First-principles data

Compound	Case	Theory	Remark	Result
hydrogen-terminated silicon (110) surface with one H atom on each topmost Si	reaction Si-H* + HfCl4 → Si-Cl* + HfHCl3, 1.25 nm² cell	r²SCAN+rVV10	not checked against measurements	adsorbed-product state energy with respect to the isolated reactants 0.74 eV; ΔEr for non-interacting reactants going to non-interacting products 1.21 eV; energy cost of desorbing the volatile by-product 0.47 eV
bare Cu(100) slab	reaction [C4H9S]* + MoCl5 → Cl* + [C4H9S]MoCl4 at a full inhibitor layer of butanethiol (bound by BuSH → C4H9S* + ½ H2; 5.9 per nm²), less one molecule per cell,, 1.01 nm² cell	r²SCAN+rVV10	not checked against measurements; the reference layer relaxed to a lower form	ΔEr for non-interacting reactants going to non-interacting products -0.19 eV
O-Mo(NMe2)3* on amorphous TiO2 (4.1 OH nm⁻²) formed from Mo(NMe2)4 and O-H* by HNMe2 elimination	H2 adsorbed, 1.46 nm² cell	optB88-vdW//r²SCAN+rVV10	not checked against measurements; one patch of a glass that a learned potential made; the precursor's own reaction is doubtful	molecular adsorption energy (negative if bound) -0.07 eV
clean (100)-oriented TiN surface	trihydrido(trimethylamine)aluminium adsorbed on a full inhibitor layer of butanethiol (bound by BuSH → C4H9S* + ½ H2; 5.6 per nm²), less one molecule per cell,, 1.78 nm² cell	transition-state theory on optB88-vdW//r²SCAN+rVV10	not checked against measurements; its electronic state is in doubt; the adsorbed precursor has a lower state, perhaps behind a barrier; the reference layer relaxed to a lower form; with estimated vibrations	150 °C rate constant for desorption as the intact molecule, as log10(k/s⁻¹) 11.6; 250 °C rate constant for desorption as the intact molecule, as log10(k/s⁻¹) 12.6
bare Ir(111)	reaction HfCp(NMe2)3 → C11H22HfN3* + H* (by C-H scission; HfCp(NMe2)3 = (cyclopentadienyl)tris(dimethylamido)hafnium), 1.02 nm² cell	RPBE//r²SCAN+rVV10	not checked against measurements	adsorbed-product state energy with respect to the isolated reactants 0.44 eV
amorphous MoO3 surface bearing 4.1 OH groups per square nanometer, a model of the native oxide on Mo metal	reaction MoCl5 → MoCl4* + Cl* at a full inhibitor layer of (dimethylamino)trimethylsilane (bound by SiMe3(NMe2) + H* → SiC3H9* + C2H7N; 2.7 per nm²), less one molecule per cell,, 1.46 nm² cell	HSE06-D3(BJ)//r²SCAN+rVV10	not checked against measurements; a structure isn't fully relaxed; a surface atom is drawn up, over an unknown barrier; from a constrained structure, not a true saddle; one patch of a glass that a learned potential made	energy of the transition state with respect to the separated reactants -0.07 eV; activation barrier relative to the adsorbed state 1.19 eV; inhibitor-induced shift in transition-state energy (inhibited minus uninhibited surface, each at its best site) 0.36 eV
amorphous HfO2 with 6.7 OH per nm²	reaction Hf(NEtMe)4 → HfC12H32N4(H)* (in which the surface's O-H bond parts, with what it took from the surface in brackets; Hf(NEtMe)4 = tetrakis(ethylmethylamido)hafnium) at a full inhibitor layer of (dimethylamino)trimethylsilane (bound by SiMe3(NMe2) + H* → SiC3H9* + C2H7N; 2.5 per nm²), less one molecule per cell,, 1.19 nm² cell, gas at 10 Pa	transition-state theory on HSE06-D3(BJ)//r²SCAN+rVV10	not checked against measurements; a product has no bond to the surface, and might desorb; crowded by its periodic images; one patch of a glass that a learned potential made; the product can fall back, so it assumes a further step that takes 1 s; with estimated vibrations	common logarithm of the net per-site reaction rate in s⁻¹ at 150 °C, competition from other reactions ignored -6.3; common logarithm of the net per-site reaction rate in s⁻¹ at 250 °C, competition from other reactions ignored -8.6; common logarithm of the net per-site reaction rate in s⁻¹ at 350 °C, competition from other reactions ignored -10.1
bare W(110) slab	reaction [C6H6N]* + Hf(MeCp)2Me2 → Me* + [C6H6N]Hf(MeCp)2Me* (Hf(MeCp)2Me2 = dimethylbis(methylcyclopentadienyl)hafnium) at a full inhibitor layer of aniline (bound by aniline → C6H6N* + ½ H2; 2.7 per nm²), 1.48 nm² cell	rev-vdW-DF2//r²SCAN+rVV10	not checked against measurements	energy of the transition state with respect to the separated reactants 0.41 eV; activation barrier relative to the adsorbed state 1.16 eV; adsorbed-product state energy with respect to the isolated reactants -0.80 eV
clean (110)-oriented NiAl surface	reaction Ru(tmm)(CO)3 → C7H5O3Ru* + H* (by C-H scission; Ru(tmm)(CO)3 = tricarbonyl(trimethylenemethane)ruthenium), 0.92 nm² cell, gas at 10 Pa	transition-state theory on r²SCAN+rVV10	this method missed its lab check on sticking probabilities; a higher saddle may lie on the way; the adsorbed molecule has a nearly broken bond; with estimated vibrations	Arrhenius activation energy Ea with the adsorbed state as initial state, T = 250 °C 0.72 eV; log10(ν / s⁻¹) of the reaction out of the adsorbed state at 250 °C 13.4; log10 of the rate constant from the adsorbed state in s⁻¹ at 250 °C 6.5
OH-terminated amorphous Al2O3 (7.2 OH nm⁻²)	reaction Ru(dmpd)2 → Ru(dmpd)* + dmpd* (Ru(dmpd)2 = bis(2,4-dimethylpentadienyl)ruthenium), 2.22 nm² cell, gas at 10 Pa	transition-state theory on r²SCAN+rVV10	this method missed its lab check on sticking probabilities; a higher saddle may lie on the way; an approximate top, which may be no true saddle; one patch of a glass that a learned potential made; other bonds change too; the product can fall back, so it assumes a further step that takes 1 s; the slab has a lower form; with estimated vibrations	common logarithm of the net per-site reaction rate in s⁻¹ at 150 °C, competition from other reactions ignored -28.6; common logarithm of the net per-site reaction rate in s⁻¹ at 250 °C, competition from other reactions ignored -26.0; common logarithm of the net per-site reaction rate in s⁻¹ at 350 °C, competition from other reactions ignored -24.3; common logarithm of the net per-site reaction rate in s⁻¹ at 450 °C, competition from other reactions ignored -23.0
bare Ru(0001) slab	reaction [C4H9S]* + Si(OH)(OtBu)3 → OH* + [C4H9S]Si(OtBu)3 (Si(OH)(OtBu)3 = tris(tert-butoxy)(hydroxy)silane) at a full inhibitor layer of butanethiol (bound by BuSH → C4H9S* + ½ H2; 5.7 per nm²), 1.57 nm² cell, gas at 10 Pa	transition-state theory on optB88-vdW//r²SCAN+rVV10	not checked against measurements; a surface atom is drawn up, over an unknown barrier; an inhibitor lifts off the surface, over an unknown barrier; from a constrained structure, not a true saddle; its electronic state is in doubt; the final products' energy is unknown; with estimated vibrations	common logarithm of the net per-site reaction rate in s⁻¹ at 150 °C, competition from other reactions ignored -83.8; common logarithm of the net per-site reaction rate in s⁻¹ at 250 °C, competition from other reactions ignored -68.2; common logarithm of the net per-site reaction rate in s⁻¹ at 350 °C, competition from other reactions ignored -57.6
a-Si3N4 with 4.3 NH2/nm² and 4.3 NH/nm²	reaction [C6H5O]* + Hf(NMe2)4 → NMe2* + [C6H5O]Hf(NMe2)3 (Hf(NMe2)4 = tetrakis(dimethylamido)hafnium) at a full inhibitor layer of phenol (bound by phenol → C6H5O* + H*; 1.7 per nm²), less one molecule per cell,, 1.16 nm² cell	rev-vdW-DF2//r²SCAN+rVV10	not checked against measurements; from a constrained structure, not a true saddle; its edge-sharing tetrahedra may be unusually reactive; one patch of a glass that a learned potential made; the slab has a lower form	energy of the transition state with respect to the separated reactants 0.36 eV; activation barrier relative to the adsorbed state 1.29 eV
bare cubic TaN(100), distorted	MoCl5 adsorbed on a full inhibitor layer of bis(dimethylamino)dimethylsilane (bound by SiMe2(NMe2)2 → SiC4H12N* + C2H6N*; 1.3 per nm²), 1.54 nm² cell	optB88-vdW//r²SCAN+rVV10	not checked against measurements; its electronic state is in doubt; the ideal slab's distortion is peculiar to this cell	molecular adsorption energy (negative if bound) -5.44 eV
H-capped germanium (100)-(2×1) surface, one H on each atom of the dimers	reaction B2H6 → B2H5* + H* (with further changes of bonds), 1.28 nm² cell	optB88-vdW//r²SCAN+rVV10	not checked against measurements; other bonds change too	adsorbed-product state energy with respect to the isolated reactants 1.32 eV
bare TiSi2(001) in the C54 phase	reaction C6H9* + H2 → hexyne + H* at a full inhibitor layer of 3-hexyne (bound by hexyne → C6H9* + H*; 2.6 per nm²), 1.57 nm² cell, gas at 10 Pa	transition-state theory on optB88-vdW//r²SCAN+rVV10	r2SCAN+rVV10 missed its lab check on layers' densities and losses; the slab has a lower form	Arrhenius activation energy Ea with the adsorbed state as initial state, T = 250 °C 0.67 eV; log10 of the rate constant from the adsorbed state in s⁻¹ at 250 °C 6.1; log10 of the reaction probability at 250 °C -14.2
bare Pt(111) slab	bis(acetylacetonato)dioxomolybdenum adsorbed, 1.67 nm² cell	r²SCAN+rVV10	-	molecular adsorption energy (negative if bound) -2.63 eV
OH-terminated amorphous SiO2 (4.1 OH nm⁻²)	MoCl5 adsorbed on a full inhibitor layer of phenol (bound by phenol + OH* → C6H5O* + H2O; 4.1 per nm²), less one molecule per cell,, 1.45 nm² cell, gas at 10 Pa	transition-state theory on rev-vdW-DF2//r²SCAN+rVV10	not checked against measurements; one patch of a glass that a learned potential made; the slab has a lower form; with estimated vibrations	log10 of the equilibrium site occupancy (fraction of sites) by the intact molecule at 400 °C, neglecting reactions -8.9
bare Mo(110) slab	reaction Ru(cymene)(chd) → Ru(chd)* + cymene* (Ru(cymene)(chd) = (1,3-cyclohexadiene)(p-cymene)ruthenium), 1.12 nm² cell	r²SCAN+rVV10	this method missed its lab check on barriers; a higher saddle may lie on the way; crowded by its periodic images; the adsorbed molecule has a nearly broken bond	activation barrier relative to the adsorbed state 2.71 eV
bare Co(0001) slab	reaction C5H7O2* + H2O → Hacac + OH* at a full inhibitor layer of acetylacetone (enol) (bound by Hacac → C5H7O2* + ½ H2; 2.7 per nm²), 1.47 nm² cell	optB88-vdW//r²SCAN+rVV10	r2SCAN+rVV10 missed its lab check on layers' densities and losses; a higher saddle may lie on the way	activation barrier relative to the adsorbed state 0.80 eV; energy of the transition state with respect to the separated reactants 0.45 eV
wurtzite CoO(0001) with 5.7 bridging OH per nm² (a model of cobalt's native oxide)	reaction Mo(NtBu)2(NMe2)2 → Mo(NtBu)2(NMe2)* + NMe2* (Mo(NtBu)2(NMe2)2 = bis(tert-butylimido)bis(dimethylamido)molybdenum), 1.40 nm² cell, gas at 10 Pa	transition-state theory on optB88-vdW//r²SCAN+rVV10	r2SCAN+rVV10 missed its lab check on sticking probabilities; a lower path may exist; this method nearly closes the oxide's gap; with estimated vibrations	log10 of the rate constant from the adsorbed state in s⁻¹ at 250 °C 5.8
Si0.5Ge0.5(100) with OH on each dimer's Si and H on its Ge, on alternate sides of the row	MoF6 adsorbed, 1.22 nm² cell, gas at 10 Pa	transition-state theory on r²SCAN+rVV10	not checked against measurements; an electron probably moves on adsorption; one random arrangement of the alloy	log10 of the equilibrium site occupancy (fraction of sites) by the intact molecule at 250 °C, neglecting reactions -2.5
clean CoSi2(111) whose top three atomic planes are Si, Co and Si, in that order	reaction [C4H9S]* + HfCl4 → Cl* + [C4H9S]HfCl3 at a full inhibitor layer of butanethiol (bound by BuSH → C4H9S* + H*; 3.6 per nm²), 1.10 nm² cell	rev-vdW-DF2//r²SCAN+rVV10	not checked against measurements	ΔEr for non-interacting reactants going to non-interacting products 0.77 eV
hydroxylated rutile SnO2(110), with 4.7 terminal OH and 4.7 bridging OH per nm²	reaction O-[C3H9Si]* + Hf(NMe2)4 → O-Hf(NMe2)3* + [C3H9Si]NMe2 (Hf(NMe2)4 = tetrakis(dimethylamido)hafnium) at a full inhibitor layer of (dimethylamino)trimethylsilane (bound by SiMe3(NMe2) + H* → SiC3H9* + C2H7N; 2.3 per nm²), less one molecule per cell,, 1.29 nm² cell, gas at 10 Pa	transition-state theory on rev-vdW-DF2//r²SCAN+rVV10	not checked against measurements; from a constrained structure, not a true saddle; other bonds change too; sensitive to the slab's thickness; with estimated vibrations	common logarithm of the net per-site reaction rate in s⁻¹ at 150 °C, competition from other reactions ignored -30.4; common logarithm of the net per-site reaction rate in s⁻¹ at 250 °C, competition from other reactions ignored -25.6; common logarithm of the net per-site reaction rate in s⁻¹ at 350 °C, competition from other reactions ignored -22.3
AlN(0001), with NH2 on three in four of the top Al atoms and NH3 on the rest, carrying the product of Mo(PhEt)2 → Mo(PhEt)* + PhEt	reaction Mo(PhEt)* + H2 → Mo(H2)* + PhEt (with the co-reactant's H-H bond parted), 1.00 nm² cell, gas at 10 Pa	transition-state theory on rev-vdW-DF2//r²SCAN+rVV10	not checked against measurements; a lower path may exist; from a constrained structure, not a true saddle; its electronic state is in doubt; the polar slab has an unscreened field; the precursor's own reaction is doubtful; with estimated vibrations	common logarithm of the net per-site reaction rate in s⁻¹ at 150 °C, competition from other reactions ignored -16.2; common logarithm of the net per-site reaction rate in s⁻¹ at 250 °C, competition from other reactions ignored -11.3; common logarithm of the net per-site reaction rate in s⁻¹ at 350 °C, competition from other reactions ignored -8.0; common logarithm of the net per-site reaction rate in s⁻¹ at 450 °C, competition from other reactions ignored -5.7